First-principles data

compound; space group; functional; result
monoclinic potassium strontium protactinium telluride (K3Sr2PaTe6); C2/m, no. 12; r²SCAN+rVV10; "K 3p electron count per atom (filled states) 6.0; mean energy of the filled potassium 3p states measured from the valence band edge -13.23 eV; Pa 6d electron count per atom (filled states) 2.8; Pa 5f electron count per atom (filled states) 1.7; mean energy of the filled protactinium 5f states measured from the valence band edge -0.52 eV; Te 5s electron count per atom (filled states) 1.8"
cubic intermetallic Cu2ZrIn; Fm-3m, no. 225; DFT-r2SCAN; "Cu 3d electron count per atom (filled states) 9.7; Cu 3d-band center vs. EF (occupied states) -3.76 eV; Zr 4d electron count per atom (filled states) 3.4; Zr 4d-band center vs. EF (occupied states) -2.73 eV; In 5s electron count per atom (filled states) 1.2; In 5s-band center vs. EF (occupied states) -7.04 eV"
monoclinic rubidium gadolinium beryllium fluoride (RbGdBeF6); P2_1/m, no. 11; r²SCAN shifted to the HSE06 gap; "direct-transition absorption onset at α = 1 × 10⁴ cm⁻¹ 9.84 eV; calculated E_onset − Eg 0.21 eV; direct-transition absorption onset at α = 10 × 10⁴ cm⁻¹ 9.98 eV; α_dir(589 nm) 0.00 per μm; limiting efficiency of a 0.5-micrometre-thick solar cell based on the direct absorption spectrum 0.0 %"
V3Ni5; Cmmm; DFT-r2SCAN; "minimum V–Ni interatomic distance 2.47 Å; first-neighbor distance r(Ni–Ni) 2.50 Å"